DFT results

[r2SCAN] InAl5As5Sb in Pm: lattice constant a = 5.817 Å, lattice constant b = 4.119 Å, lattice constant c = 12.38 Å
[r2SCAN] B1 InP, Y at the In position, 1 in 16: lattice constant a = 5.508 Å, mean distance from the doped site to its 6 nearest neighbours = 2.827 Å, change in volume per atom = 0.858 %